Computed values

Q: What does r2SCAN+rVV10 give for the (100) surface of MnAu8 (I4/mmm)?
A: The work function is 4.98 eV.